1,3-CHD_ads → cyclo[CH2CHCHCHCHCH]_ads + H_ads on the (111) facet of Rh, chd: 1,3-cyclohexadiene by optB88-vdW//rev-vdW-DF2 (remark: the same calculation in rev-vdW-DF2 missed its lab check; the saddle is mainly another motion than the bond's breaking) => activation barrier from the adsorbed reactant 0.32 eV, energy of the transition state relative to the gas-phase reactant -1.98 eV
β-Si3N4(0001) functionalized with NH2 at 6.0/nm² and NH at 6.0/nm², band of the N-H stretch of weakly hydrogen-bonded NH bonded to two Si (mixed with the antisymmetric N-H stretch of NH2 bonded to Hf and Si; one mode per cell) at the reacting site after the step N-H* + Hf(NMe2)4 → N-Hf(NMe2)3* + HNMe2, 1.5 nm² cell by GGA-PBEsol (remark: such values missed their lab check in r2SCAN+rVV10; the product may have lower forms) => harmonic wavenumber 3411 cm-1